Calculated properties

Task: estimate the r²SCAN result for the coincidence interface of Ir(111) with TiN(001) (near-coincidence 16:11 cell, rotated through 4.3°, TiN layer under 3.6% and 0.3% in-plane strain) (remark: an idealized interface; the partner is strained, as a thick film wouldn't be; a lower structure may exist).
Answer: lowest formation energy of an interfacial Ir vacancy (against bulk Ir) 1.14 eV and lowest formation energy of an interfacial Ir interstitial (against bulk Ir) 4.07 eV